Computed values

With PBEsol, we obtain for HZO(0 1 0) surface (Pc) (10.1 Å thick) a calculated smallest direct gap of 3.363 eV.